ordered SrMg₀.₅Zn₀.₅Pd (space group Ibam, orthorhombic) by r²SCAN → imaginary part of the dielectric constant due to interband transitions at 0.5 eV 69, imaginary part of the dielectric constant due to interband transitions at 0.75 eV 37, imaginary part of the dielectric constant due to interband transitions at 1 eV 34, imaginary part of the dielectric constant due to interband transitions at 1.25 eV 34, imaginary part of the dielectric constant due to interband transitions at 1.5 eV 23, imaginary part of the dielectric constant due to interband transitions at 2 eV 9.4
In5Se (space group P4/mmm) by r²SCAN → distance between the nearest indium and selenium atoms 3.06 Å, In–In nearest-neighbor distance 3.29 Å